Calculated properties

Calculations on RaSr₇Nb₁₆O₃₂ (Cm) with r²SCANh yield a magnetic moment per atom of 0.00 Bohr magnetons per atom.

Calculations on MnPd₄Al₃ (R3̄m) with r2SCAN yield a magnetic moment per atom of 0.55 Bohr magnetons per atom.

Calculations on Na₁₂Ba (I4/mmm) with r2SCAN yield a magnetic moment per atom of 0.00 Bohr magnetons per atom.

With HSE06, we obtain for TaAsO₄ (Pnna) a magnetic moment per atom of 0.00 Bohr magnetons per atom.

Calculations on SmRh3 (P63/mmc) with r2SCAN (remark: 4f moments left out) yield a magnetic moment per atom of 0.00 Bohr magnetons per atom.

With HSE06+D3, we obtain for ZrOTe (P4/nmm) a magnetic moment per atom of 0.00 Bohr magnetons per atom.

Calculations on In₃Al₈BP₁₂ (P1) with r2SCAN yield a magnetic moment per atom of 0.00 Bohr magnetons per atom.

With r2SCAN, we obtain for AlGeP (P3m1) a magnetic moment per atom of 0.00 Bohr magnetons per atom.

With r²SCAN+rVV10, we obtain for BaTaO₃ (Pm3̄m) a magnetic moment per atom of 0.00 Bohr magnetons per atom.

Calculations on Ta₅S₂ (I4/mmm) with r²SCAN+rVV10 yield a magnetic moment per atom of 0.00 Bohr magnetons per atom.

With HSE06, we obtain for CuMg₂InSe₄ (Cm) a magnetic moment per atom of 0.00 Bohr magnetons per atom.

Calculations on Y₄SnS₂ (Cmcm) with r2SCAN yield a magnetic moment per atom of 0.00 Bohr magnetons per atom.

With r2SCAN, we obtain for TmZr₃ (P6₃/mmc) (remark: 4f moments left out) a magnetic moment per atom of 0.00 Bohr magnetons per atom.

With r²SCANh, we obtain for phenacite-type Zn₂GeO₄ a magnetic moment per atom of 0.00 Bohr magnetons per atom.

With r²SCAN+rVV10, we obtain for Ag₈Hg₈MnSb₇Se₁₆ (P1) a magnetic moment per atom of 0.00 Bohr magnetons per atom.

With r2SCAN, we obtain for ThHf₂N₄ (Pnma) a magnetic moment per atom of 0.00 Bohr magnetons per atom.

Calculations on HfIr₂ (Cmmm) with r2SCAN yield a magnetic moment per atom of 0.00 Bohr magnetons per atom.

Calculations on Ca8HgZnFe6Si16O48 (C2) with r²SCAN+U (remark: the magnetic order is undecided) yield a magnetic moment per atom of 0.10 Bohr magnetons per atom.

With r²SCAN+rVV10, we obtain for ordered GaTe₀.₅Se₀.₅ (P6̄m2) a magnetic moment per atom of 0.00 Bohr magnetons per atom.

Calculations on CaDy₂Te₄ (P2/m) with r²SCAN+rVV10 (remark: 4f moments left out) yield a magnetic moment per atom of 0.00 Bohr magnetons per atom.

With r2SCAN, we obtain for Ti63Bi (Fmm2) a magnetic moment per atom of 0.00 Bohr magnetons per atom.

With PBE0, we obtain for monoclinic ZrO₂ (P2₁/c) a magnetic moment per atom of 0.00 Bohr magnetons per atom.

With r²SCAN+U, we obtain for CaSn(BO3)2 (R-3) a magnetic moment per atom of 0.00 Bohr magnetons per atom.

Calculations on MoTe6O6F30 (P-1) with r²SCAN+rVV10 yield a magnetic moment per atom of 0.00 Bohr magnetons per atom.

With r2SCAN, we obtain for Mn₅Pd₁₅B (P4/mmm) (remark: the magnetic order is undecided) a magnetic moment per atom of 1.14 Bohr magnetons per atom.

Calculations on Zr₂Pd₂Au (Cmcm) with r2SCAN yield a magnetic moment per atom of 0.00 Bohr magnetons per atom.

With r²SCAN+rVV10, we obtain for PbInTe₂ (R3̄m) a magnetic moment per atom of 0.00 Bohr magnetons per atom.

Calculations on olivine-type LiCdAsO₄ with r²SCAN+rVV10 yield a magnetic moment per atom of 0.00 Bohr magnetons per atom.

Calculations on ordered In₀.₅Al₀.₅P (P4̄m2) with r²SCANh yield a magnetic moment per atom of 0.00 Bohr magnetons per atom.

With HSE06, we obtain for La₇Cu₁₆CoO₃₂ (P1) (remark: the magnetic order is undecided) a magnetic moment per atom of 0.07 Bohr magnetons per atom.

Calculations on Gd₈Lu₇IrO₂₄ (P1̄) with HSE06 (remark: the magnetic order is undecided) yield a magnetic moment per atom of 0.00 Bohr magnetons per atom.

Calculations on HfMnNi₆ (Fm3̄m) with r2SCAN yield a magnetic moment per atom of 0.69 Bohr magnetons per atom.